DFT results

Calculations on the (10-10) surface of wurtzite GeC [P63mc] (11.3 Å film, hydrogen-capped) with HSE06@PBE yield a computed band gap of 3.47 eV.
Calculations on the (100) surface of TiAl2 [Cmmm] (5.9 Å film) with GGA-PBEsol yield a mean distance to the nearest neighbour of 2.739 Å, a distance between the film's outermost nuclei of 4.074 Å and a shortest distance between two atoms of 2.713 Å.
With GGA-PBE, we obtain for diamond-cubic Ge [Fd-3m] a density of states within about 0.4 eV of the Fermi level of 0.045 states/eV per atom, a shear modulus (Hill average) of 43.41 GPa, a Young's modulus (Hill average) of 102.5 GPa, an elastic constant C11 of 97.45 GPa, an elastic constant C12 of 31.54 GPa and an elastic constant C44 of 52.21 GPa. In the lab, it shows a shear modulus of 54.5 GPa (isotropic aggregate from single-crystal data), a Young's modulus of 133 GPa (single crystal, 298 K, whisker, along its axis), a C11 of 129.2 GPa (single crystal, 273 K, high purity), a C12 of 48.26 GPa (diamond, single crystal, 298 K) and a C44 of 67.1 GPa (diamond structure).
With GGA-PBEsol, we obtain for Hf2TiVO8 [Cm] a computed widest gap near the Fermi level of 2.250 eV and a computed gap between filled and empty levels of 0.040 eV.